Calculations on La at the Hf position next to Si at the Hf position in monoclinic hafnium(IV) oxide (charge 0, spin 1/2, about C1 symmetry, nucleus: Hf with 7 O at 2.04 to 2.23 Å, 2.17 Å from the atom with the most spin) with HSE06 (remark: a lower, rearranged state exists; the isotropic part lacks core polarization) yield an isotropic ¹⁷⁷Hf hyperfine coupling a of -10.1 MHz and an axial ¹⁷⁷Hf hyperfine coupling b (A∥ = a + 2b) of -0.52 MHz.